Simulation summary

At the vdW-DF-C09 level, Co2Pt2Cu5 in Imm2 (remark: doubtful: it includes the strain energy of another functional's geometry) shows a formation energy of 0.0 eV per atom.
At the HSE06 level, MnFe2Ga in Immm (remark: doubtful: it includes the strain energy of another functional's geometry) shows a formation energy of 0.0 eV per atom.
According to HSE06, W4CoCuAl10 in P4/mmm has a formation energy of -0.2 eV per atom.
According to r2SCAN, In5GaN3PAs2 in Cm has a formation energy of -0.1 eV per atom.
According to HSE06, Co3Si2 in P-3m1 (remark: doubtful: it includes the strain energy of another functional's geometry) has a formation energy of -0.2 eV per atom.
According to HSE06, RbLiSnBr3Cl3 in P1 has a formation energy of -1.4 eV per atom.
According to PBEsol, Nb8NiPt3 in I4mm has a formation energy of -0.3 eV per atom.
At the rev-vdW-DF2 level, Sb4As2TeS3 in Cm shows a formation energy of -0.2 eV per atom.